DFT results

| compound | symmetry | system | method | remark | result |
|---|---|---|---|---|---|
| IrWO5 | Amm2 | neutral W-on-Ir antisite, 28-atom cell | MS0 | - | density of states N(E) averaged over approximately E_F ± 0.4 eV 0.309 states/eV per atom |
| AuCu I | - | - | r²SCAN+SOC | - | density of states N(E) averaged over approximately E_F ± 0.4 eV 0.273 states/eV per atom |
| SrRuGe3 | I4mm | Os substituting for Ru, 1 in 5 | PBEsol | - | density of states N(E) averaged over approximately E_F ± 0.4 eV 0.537 states/eV per atom |
| TaNbMo2C2 | P3m1 | neutral B interstitial defect (B_i), supercell size: 24 atoms | r2SCAN | - | density of states N(E) averaged over approximately E_F ± 0.4 eV 0.395 states/eV per atom |
| stannite copper manganese tin selenide | I-42m | Sb substitutional on Sn (SbSn), 1/4 substitution | PBEsol | - | density of states N(E) averaged over approximately E_F ± 0.4 eV 0.272 states/eV per atom; electron spin polarization in an energy window around E_F 22.13 %; net spin magnetic moment per cell 17.97 μB; highest spin moment of any atom 3.962 μB |
| SrCa3Zn2 | P4mm | neutral Sr vacancy, 24-atom cell | PBEsol+D3(BJ) | - | density of states N(E) averaged over approximately E_F ± 0.4 eV 0.908 states/eV per atom |
| In2Te | P-3m1 | Bi substituting for Te, 1 in 9 | LDA (VWN) | doubtful | density of states N(E) averaged over approximately E_F ± 0.4 eV 0.295 states/eV per atom |
| La2RuIrP2O2 | P-4m2 | neutral P-on-Ir antisite defect (PIr), supercell size: 32 atoms | HSE06 | - | density of states N(E) averaged over approximately E_F ± 0.4 eV 0.126 states/eV per atom |
| CoPd5 | R32 | Ru substitutional on Co (RuCo), 1/4 substitution | PBEsol | - | density of states N(E) averaged over approximately E_F ± 0.4 eV 1.451 states/eV per atom; electron spin polarization in an energy window around E_F -31.26 %; net spin magnetic moment per cell 13.92 μB; highest spin moment of any atom 2.208 μB |
| Ba2Pt4NiGe3 | P-4m2 | neutral Pt vacancy (site 1 of 3), 30-atom cell | PBEsol | - | density of states N(E) averaged over approximately E_F ± 0.4 eV 0.776 states/eV per atom |
| NbNi2Si2 | I4/mmm | neutral Nb-on-Ni antisite defect (NbNi), supercell size: 25 atoms | PBEsol | - | density of states N(E) averaged over approximately E_F ± 0.4 eV 0.502 states/eV per atom |
| SnSi3C | R3m | - | HSE06 | - | density of states N(E) averaged over approximately E_F ± 0.4 eV 0.111 states/eV per atom |
| Zr2VNi3 | R-3m | neutral Zr-on-vanadium antisite defect (Zr_V), supercell size: 24 atoms | r2SCAN | - | density of states N(E) averaged over approximately E_F ± 0.4 eV 1.126 states/eV per atom |
| HfRuGa5 | P4/mmm | Sc substituting for Hf, 1 in 4 | PBEsol | - | density of states N(E) averaged over approximately E_F ± 0.4 eV 0.349 states/eV per atom |
| MgYAu2 | P63/mmc | Cd substitutional on Mg (CdMg), 1/8 substitution | HSE06 | - | density of states N(E) averaged over approximately E_F ± 0.4 eV 0.449 states/eV per atom |
| diplatinum silicide | P31m | Sc substitutional on Pt (ScPt) (4-fold site), 1/18 substitution | r2SCAN | - | density of states N(E) averaged over approximately E_F ± 0.4 eV 0.228 states/eV per atom |
| NbWMo2Te8 | Pm | - | r²SCAN+D3(BJ)-ATM | - | density of states N(E) averaged over approximately E_F ± 0.4 eV 0.327 states/eV per atom |
| Sc5Si2Bi | Fmmm | neutral Bi vacancy (VBi), supercell size: 32 atoms | MS-PBEl | - | density of states N(E) averaged over approximately E_F ± 0.4 eV 1.132 states/eV per atom |
| Mo3Al2C | P4132 | Cd substitutional on Al (CdAl), 1/8 substitution | r2SCAN | - | density of states N(E) averaged over approximately E_F ± 0.4 eV 0.598 states/eV per atom |
| Y4IrTe3 | Cmmm | Lu substitutional on Y (LuY) (next to 2 Ir and 4 Te), 1/16 substitution | r²SCAN+SOC | - | density of states N(E) averaged over approximately E_F ± 0.4 eV 0.570 states/eV per atom |
| TiSnS4 | Pnc2 | In substituting for Sn, 1 in 4 | PBEsol | - | density of states N(E) averaged over approximately E_F ± 0.4 eV 0.366 states/eV per atom |
| CaMgLa2 | P4/mmm | Zr substitutional on Ca (ZrCa), 1/8 substitution | LDA | - | density of states N(E) averaged over approximately E_F ± 0.4 eV 1.354 states/eV per atom |
| Ti3VWC5 | R3m | - | HSE06 | - | density of states N(E) averaged over approximately E_F ± 0.4 eV 0.284 states/eV per atom |
| Ti5In2N3 | R-3m | - | PBEsol | - | density of states N(E) averaged over approximately E_F ± 0.4 eV 0.517 states/eV per atom |